Simulation summary

Rb2BaCd2S4 in C2/m | DFT (PBEsol) | electron effective mass m* 0.28 mₑ
MoGeSi in P4/nmm, neutral Ge-on-Si antisite, 24-atom cell | DFT (PBEsol) | D(E) averaged from about 0.4 eV below to about 0.4 eV above E_F 0.144 states/eV per atom
CaYRhGa in Amm2 | hybrid DFT (HSE06) | calculated VBM–CBM gap 0.00 eV
MoCo8 in No. 139, neutral N interstitial (N_i), supercell size: 27 atoms | r2SCAN+rVV10 | D(E) averaged from about 0.4 eV below to about 0.4 eV above E_F 1.027 states/eV per atom | spin polarization P close to the Fermi level -31.93 % | M_tot per cell 39.31 μ_B | max. atomic spin moment m_s 1.840 μ_B
A15 V3Sn in No. 223, Ir atom occupying a vanadium lattice site (Ir_V), site fraction 1/24 | SCAN+rVV10 (remark: doubtful: it includes the strain energy of another functional's geometry) | substitution energy E_sub -1.22 eV
YCo4Sn6(001) surface in No. 121, film 9.3 angstroms in thickness | DFT (LDA) | D(E) averaged from about 0.2 eV below to about 0.2 eV above E_F 0.690 states/eV per atom
MnFe3Si4 in No. 146 | AM05 | D(E) averaged from about 0.4 eV below to about 0.4 eV above E_F 0.902 states/eV per atom | spin polarization P close to the Fermi level -5.31 % | max. atomic spin moment m_s 0.432 μ_B
Sr6TiMnSn2O14 in No. 38 | DFT (r2SCAN) | calculated density 5.644 g/cc | mean nearest-neighbour distance 2.106 Å | a-axis length 5.601 Å | length of lattice vector b 5.601 Å | c lattice constant 20.44 Å | avg. distance from Mn to its 6 NNs 1.933 Å
Zr2Sn3S5Se5 in No. 156, I atom occupying a Se lattice site (I_Se) (site 5 of 5), site fraction 1/15 | r2SCAN+D3(BJ)-ATM (remark: doubtful: it includes the strain energy of another functional's geometry) | substitution energy E_sub 0.28 eV
K2Ag2ZrTe4 in No. 21 | BLYP | calculated VBM–CBM gap 1.40 eV
y-YDS | DD-r2SCANH | calculated largest energy gap near the Fermi level 8.861 eV | calculated electronic gap between occupied and empty levels 8.861 eV
Rh2PtIn in No. 123, neutral Rh on the In site (Rh_In), 32-atom cell, chemical potentials of the pure elements | hybrid DFT (HSE06) (remark: doubtful: it includes the strain energy of another functional's geometry) | defect formation enthalpy ΔH_f 1.64 eV